DFT results

PBEsol at r2SCAN's lattice predicts that an Au(Si)-O(i) pair in Si (charge +1, Cs symmetry, local vibrational mode: the highest of 2, an asymmetric Si-O-Si stretch) has a harmonic mode frequency ω (64-site supercell, Brillouin zone sampled at one point) of 1038 cm^-1.